P6_3mc CdS (11-20) covered by Pa-3 MgTe2 (100); r2SCAN+rVV10; W_sep: 0.94 J m-2; minimum interfacial distance: 2.57 Å; interface dipole potential: -0.12 eV
Pm-3m LuMg(100) on Fm-3m SrS(100); r2SCAN+rVV10 (remark: this method failed a lab check: work of separation); W_sep: 0.89 J m-2
C2/m CoGe (001) covered by Pm-3m NbRh3 (100); r2SCAN+rVV10; W_sep: 4.46 J m-2; minimum interfacial distance: 2.38 Å; work function difference (NbRh3 minus CoGe): 0.99 eV
P4_12_12 TeO2 (101) covered by P4_2/mnm SnO2 (110); r2SCAN+rVV10; W_sep: 0.79 J m-2; minimum interfacial distance: 2.05 Å; interface dipole potential: 0.91 eV
Pmc2_1 InGaN2 (010) [wurtzite (10-10)] covered by P6/mmm ThIr5 (10-10); r2SCAN+rVV10 (remark: this method failed a lab check: work of separation); W_sep: 2.98 J m-2
Pm-3m Mg3NF3 (100) covered by F-43m YPtSb (100); r2SCAN+rVV10; W_sep: 0.85 J m-2; minimum interfacial distance: 2.13 Å; interface dipole potential: 1.02 eV
P42/nmc ZrO2(001) on I4/mmm Ba2HfS4(001); r2SCAN+rVV10; W_sep: 0.82 J m-2; minimum interfacial distance: 2.71 Å; interface dipole potential: 1.80 eV
I-42d AgInSe2 (110) covered by F-43m ZnTe (110); r2SCAN+rVV10; W_sep: 0.89 J m-2; minimum distance across the interface: 2.41 Å; interface dipole energy: -0.19 eV
P6_3/mmc Tm (0001) covered by C2/m Nb2Se (001); r2SCAN+rVV10; W_sep: 2.34 J m-2; minimum interfacial distance: 2.80 Å; work function difference (Nb2Se minus Tm): 0.27 eV
P6_3/mmc AuSn (10-11) covered by P2_1/m Ta2Se3 (10-1); r2SCAN+rVV10; W_sep: 0.72 J m-2; minimum interfacial distance: 2.56 Å; work function difference (Ta2Se3 minus AuSn): -0.04 eV
I4/mmm TiAl3(112) on P3121 AlPO4(10-10); r2SCAN+rVV10 (remark: this method failed a lab check: work of separation); W_sep: 0.60 J m-2
W(110) on Si-ended Ti3SiC2(0001) (312 MAX structure); r2SCAN+rVV10; W_sep: 4.77 J m-2; metal–substrate work of adhesion W_a (not exceeding 2σ_metal): 4.77 J m-2; contact angle θ: 77 °; interfacial separation: 2.04 Å
Fm-3m LaMg3 (110) covered by Cmcm CaTi2O4 (001); r2SCAN+rVV10; W_sep: 1.68 J m-2; minimum interfacial distance: 2.01 Å; work function difference (CaTi2O4 minus LaMg3): -0.76 eV
Cu3Au (111)/TaB (111) (CrB structure); r2SCAN+rVV10; W_sep: 3.40 J m-2; metal–substrate work of adhesion W_a (not exceeding 2σ_metal): 3.26 J m-2; contact angle θ: 0 °; interfacial separation: 1.83 Å
P4/nmm ZrSiSe(001) on Fddd Sc2S3(001); r2SCAN+rVV10 (remark: this method failed a lab check: work of separation); W_sep: 0.42 J m-2
Fm-3m Ag (110) covered by P2_1/m TaSe3 (001); r2SCAN+rVV10; W_sep: 1.08 J m-2; minimum interfacial distance: 2.57 Å; work function difference (TaSe3 minus Ag): 1.47 eV